{"formula": "monoclinic zirconia", "case": "aluminum-strontium pair (Al_Zr–Sr_Zr)", "xc": "DFT (r2SCAN)", "binding energy (positive if they attract) (Al_Zr(-1) + Sr_Zr(-2) → Al_Zr–Sr_Zr(-3)) [eV]": 0.25}